First-principles data

When Cu2MgSnTe4(101) surface (space group I-42m, no. 121) (a half-occupied layer of Mg termination above Te, from the bulk band edges) is calculated with HSE, the electron affinity is 4.70 eV.
When AgAl5Se8(101) surface (space group P-42m, no. 111) (Se termination above Se and 2 Al, from the bulk band edges) is calculated with r2SCAN+rVV10, the electron affinity is 3.95 eV.
When the (110) surface of Ag2MgGeS4 (space group I-4) (ending in half a plane of AgMg over S, from the bulk band edges) is calculated with HSE, the electron affinity is 4.54 eV.
We ran r²SCAN on TiP2S6(100) surface (space group Fdd2, no. 43) (a half-occupied layer of S termination above S, P, 2 S, Ti, a half-occupied layer of S and S, from the bulk band edges) and found that its electron affinity is 5.12 eV.
We ran HSE on rocksalt magnesium selenide(210) surface (a half-occupied layer of MgSe termination above MgSe, from the bulk band edges) and found that its electron affinity is 3.08 eV.
When Ca2AlMoO6(001) surface (space group P2_1/c, no. 14) (Ca2O2 termination above 2 O, from the bulk band edges) is calculated with HSE, the electron affinity is 1.61 eV.
When stannite-type copper manganese tin selenide(110) surface (MnSnSe2 termination above Cu2Se2, from the bulk band edges) is calculated with r²SCAN, the electron affinity is 5.12 eV.
We ran HSE on C8H6Br2Cl2CuN4(011) surface (space group P2_1/c, no. 14) (Cl termination above N, a half-occupied layer of C2H2, C, Cl and C, from the bulk band edges) and found that its electron affinity is 4.08 eV.
We ran HSE on strontium digermanide(100) surface (space group Pnma, no. 62) (Sr termination above Ge, from the bulk band edges) and found that its electron affinity is 2.18 eV.
We ran r²SCAN on Li3Ga(BO3)2(100) surface (space group P-1, no. 2) (O termination above Li2B, O and O, from the bulk band edges) and found that its electron affinity is 1.42 eV.
When C10H18Cu2N4O10(100) surface (space group P-1, no. 2) (H (out of CuH2C) termination above H (out of HO2), N (out of NH), H (out of NH), 2 O (out of HO2), CuHC (out of CuH2C) and H, from the bulk band edges) is calculated with HSE, the electron affinity is 2.53 eV.
We ran r²SCAN on triclinic tungstic oxide(010) surface (space group P-1, no. 2) (2 O termination above W2O3, from the bulk band edges) and found that its electron affinity is 6.03 eV. As measured, WO3 (P21/c) has an electron affinity of 6.4 eV.
When monoclinic perovskite bismuth scandium oxide(20-1) surface (a half-occupied layer of Sc termination above Bi, from the bulk band edges) is calculated with HSE, the electron affinity is 1.56 eV.
When CaMnF5(10-2) surface (space group C2/c, no. 15) (F termination above CaMnF3, from the bulk band edges) is calculated with r2SCAN+U, the electron affinity is 4.71 eV.
We ran HSE on CaTiTeO6(0001) surface (space group P312, no. 149) (a half-occupied layer of Ca termination above 3 O, from the bulk band edges) and found that its electron affinity is 2.23 eV.
We ran HSE on the (10-11) surface of Nb2Ru3Ge2 (space group R3m) (ending in Ge over Ru, Nb, Ru, Ge and Ru, from the bulk band edges) and found that its electron affinity is 3.91 eV.
We ran r²SCAN on α-cristobalite silicon dioxide(001) surface (O termination above Si, from the bulk band edges) and found that its electron affinity is 3.85 eV. As measured, SiO2 (amorphous) has an electron affinity of 0.9 eV (298 K).
We ran r²SCAN on Li2CuW2O8(101) surface (space group P-1, no. 2) (Li termination above O and O, from the bulk band edges) and found that its electron affinity is 4.77 eV.
When the (001) surface of MgZnS2 (space group P-4m2) (ending in half a plane of Zn over S, from the bulk band edges) is calculated with r²SCAN, the electron affinity is 3.17 eV.
When the (102) surface of BiSbSe3 (space group Pnma) (ending in Se over Bi, from the bulk band edges) is calculated with r2SCAN+rVV10, the electron affinity is 4.22 eV.
When the (100) surface of BaCaVO(PO4)2 (space group P21/c) (ending in half a plane of O over half a plane of O and O, from the bulk band edges) is calculated with r2SCAN+U, the electron affinity is 4.75 eV.
When silver metagermanate(010) surface (space group P2_12_12_1, no. 19) (Ag termination above O and AgGe, from the bulk band edges) is calculated with r²SCAN, the electron affinity is 5.69 eV.
When the (010) surface of HgZnS2 (space group Cm) (ending in HgZnS2 over HgZnS2, from the bulk band edges) is calculated with HSE, the electron affinity is 4.78 eV.
We ran HSE on Zr2Ni2GaBi(101) surface (space group I-42d, no. 122) (ZrBi termination above Ni and ZrGa, from the bulk band edges) and found that its electron affinity is 3.76 eV.